{"formula": "CaRu4As12", "sg": "Im-3", "xc": "r2SCAN", "wavelength (dip in reflectance) [nm]": 480, "reflectance (dip in reflectance) [%]": 45}
{"formula": "Sc2NbRh5", "sg": "Pbam", "xc": "r2SCAN", "wavelength (dip in reflectance) [nm]": 390, "reflectance (dip in reflectance) [%]": 48}
{"formula": "Ti2N2F", "sg": "I4/mmm", "xc": "r2SCAN", "wavelength (dip in reflectance) [nm]": 490, "reflectance (dip in reflectance) [%]": 13}
{"formula": "orthorhombic TaFeNiPt", "sg": "#47", "xc": "r2SCAN", "wavelength (dip in reflectance) [nm]": 530, "reflectance (dip in reflectance) [%]": 56}
{"formula": "Sr2InSn", "sg": "P4/mmm", "xc": "r2SCAN", "wavelength (dip in reflectance) [nm]": 490, "reflectance (dip in reflectance) [%]": 44}
{"formula": "tetragonal Ta3V2Ru", "sg": "#123", "xc": "r2SCAN", "wavelength (dip in reflectance) [nm]": 400, "reflectance (dip in reflectance) [%]": 51}
{"formula": "ZrTaNbIr", "sg": "F-43m", "xc": "r2SCAN", "wavelength (dip in reflectance) [nm]": 620, "reflectance (dip in reflectance) [%]": 57}
{"formula": "cubic ordered RhGa0.5Al0.5", "sg": "#225", "xc": "r2SCAN", "wavelength (dip in reflectance) [nm]": 550, "reflectance (dip in reflectance) [%]": 41}
{"formula": "tetragonal Sc2PdPt9", "sg": "#123", "xc": "r2SCAN", "wavelength (dip in reflectance) [nm]": 630, "reflectance (dip in reflectance) [%]": 57}
{"formula": "MnFeCo2", "sg": "P4/mmm", "xc": "r2SCAN", "wavelength (dip in reflectance) [nm]": 560, "reflectance (dip in reflectance) [%]": 53}
{"formula": "In", "sg": "Cmce", "xc": "r2SCAN", "wavelength (dip in reflectance) [nm]": 720, "reflectance (dip in reflectance) [%]": 64}
{"formula": "orthorhombic Pd2In2Sn", "sg": "#59", "xc": "r2SCAN", "wavelength (dip in reflectance) [nm]": 500, "reflectance (dip in reflectance) [%]": 60}
{"formula": "ZnInGa6", "sg": "Pmm2", "xc": "r2SCAN", "wavelength (dip in reflectance) [nm]": 690, "reflectance (dip in reflectance) [%]": 59}
{"formula": "trigonal Hf8C3P2N3", "sg": "#164", "xc": "r2SCAN", "wavelength (dip in reflectance) [nm]": 720, "reflectance (dip in reflectance) [%]": 57}
{"formula": "cubic Ca19Ag8N7", "sg": "#225", "xc": "r2SCAN", "wavelength (dip in reflectance) [nm]": 460, "reflectance (dip in reflectance) [%]": 32}
{"formula": "orthorhombic Ba3MgIn", "sg": "#63", "xc": "r2SCAN", "wavelength (dip in reflectance) [nm]": 620, "reflectance (dip in reflectance) [%]": 50}
{"formula": "Mg4NiGa", "sg": "C2/c", "xc": "r2SCAN", "wavelength (dip in reflectance) [nm]": 520, "reflectance (dip in reflectance) [%]": 69}
{"formula": "AgAl3", "sg": "P2/c", "xc": "r2SCAN", "wavelength (dip in reflectance) [nm]": 450, "reflectance (dip in reflectance) [%]": 77}
{"formula": "hexagonal YCoP", "sg": "#194", "xc": "r2SCAN", "wavelength (dip in reflectance) [nm]": 400, "reflectance (dip in reflectance) [%]": 21}
{"formula": "cubic MoFe3", "sg": "#225", "xc": "r2SCAN", "wavelength (dip in reflectance) [nm]": 480, "reflectance (dip in reflectance) [%]": 54}
{"formula": "monoclinic Sc6AsSe5", "sg": "#12", "xc": "r2SCAN", "wavelength (dip in reflectance) [nm]": 510, "reflectance (dip in reflectance) [%]": 7}
{"formula": "rhombohedral La2N", "sg": "#166", "xc": "r²SCAN+rVV10", "wavelength (dip in reflectance) [nm]": 400, "reflectance (dip in reflectance) [%]": 18}
{"formula": "hcp Rh", "xc": "r2SCAN", "wavelength (dip in reflectance) [nm]": 490, "reflectance (dip in reflectance) [%]": 73}
{"formula": "tetragonal CaPdGaGe2", "sg": "#107", "xc": "r2SCAN", "wavelength (dip in reflectance) [nm]": 500, "reflectance (dip in reflectance) [%]": 48}
{"formula": "monoclinic Sc6P2O", "sg": "#14", "xc": "r2SCAN", "wavelength (dip in reflectance) [nm]": 410, "reflectance (dip in reflectance) [%]": 29}
{"formula": "tetragonal ScHf2Pd3", "sg": "#123", "xc": "r2SCAN", "wavelength (dip in reflectance) [nm]": 440, "reflectance (dip in reflectance) [%]": 19}
{"formula": "orthorhombic Ba6MgZn5", "sg": "#65", "xc": "r2SCAN", "wavelength (dip in reflectance) [nm]": 660, "reflectance (dip in reflectance) [%]": 49}
{"formula": "Zr6Pt7Al16", "sg": "Fm-3m", "xc": "r2SCAN", "wavelength (dip in reflectance) [nm]": 600, "reflectance (dip in reflectance) [%]": 46}
{"formula": "tetragonal ScIr4Al3", "sg": "#123", "xc": "r2SCAN", "wavelength (dip in reflectance) [nm]": 640, "reflectance (dip in reflectance) [%]": 41}
{"formula": "monoclinic Ba2GeSi2", "sg": "#12", "xc": "r2SCAN", "wavelength (dip in reflectance) [nm]": 540, "reflectance (dip in reflectance) [%]": 38}
{"formula": "tetragonal La4YTe5", "sg": "#139", "xc": "r²SCAN+rVV10", "wavelength (dip in reflectance) [nm]": 480, "reflectance (dip in reflectance) [%]": 12}
{"formula": "Ta2CTeS", "sg": "P3m1", "xc": "r²SCAN+rVV10", "wavelength (dip in reflectance) [nm]": 460, "reflectance (dip in reflectance) [%]": 32}